* La16TbIr15O48 (space group #2): r²SCANh (remark: 4f levels left out) computed band-gap energy 1.98 eV